compound & symmetry & case & method & remark & principal ⁹¹Zr hyperfine value (smallest in size) [MHz] & principal ⁹¹Zr hyperfine value (middle in size) [MHz] & principal ⁹¹Zr hyperfine value (largest in size) [MHz] \\
\hline
monoclinic ZrO2 & P2_1/c & defect pair of a fluorine-on-oxygen substitution and a nitrogen-on-oxygen substitution, charge +1, spin 1/2, on the O site with 3 Zr at a mean 2.09 Å and the O site with 3 Zr at a mean 2.09 Å, about C1 symmetry, nucleus: Zr with 5 O at 2.04 to 2.23 Å, 1 F at 2.20 Å and 1 N at 2.20 Å, 2.2 Å from the atom with the most spin & HSE06 & this charge is never the stable one; the isotropic part is numerically unsure by about 3 MHz; the isotropic part lacks core polarization & 10.0 & 10.6 & 12.0 \\
ordered Hf0.5Zr0.5O2 & Pc & defect pair of a strontium-on-hafnium substitution and a tantalum-on-hafnium substitution, polar orthorhombic phase, Hf and Zr in alternate (001) planes, charge 0, spin 1/2, about C1 symmetry, nucleus: Zr with 7 O at 2.01 to 2.33 Å, 2.1 Å from the atom with the most spin & HSE06 & this charge is never the stable one; the isotropic part is numerically unsure by about 3 MHz; the isotropic part lacks core polarization & 13.6 & 14.8 & 16.8 \\